DFT results

- corundum (Al₂O₃), F_O-Y_Al, charge 0, spin 1/2, about C1 symmetry, nucleus: Al with 6 O at 1.77 to 2.00 Å, 3.6 Å from the atom with the most spin: hybrid DFT (HSE06) (remark: this charge is never the stable one; the isotropic part lacks core polarization) principal ²⁷Al hyperfine coupling of smallest magnitude 28.8 MHz, intermediate-magnitude principal value of the ²⁷Al hyperfine tensor 29.0 MHz, principal ²⁷Al hyperfine coupling of largest magnitude 33.1 MHz
- AlN (aluminum nitride), Hg_Al defect, charge 0, spin 1/2, about C3v symmetry, nucleus: Al with 4 N at 1.89 to 1.92 Å, 7.17 Å from the atom with the most spin: hybrid DFT (HSE06) (remark: the isotropic part lacks core polarization) principal ²⁷Al hyperfine coupling of smallest magnitude 3.12 MHz, intermediate-magnitude principal value of the ²⁷Al hyperfine tensor 3.12 MHz, principal ²⁷Al hyperfine coupling of largest magnitude 5.93 MHz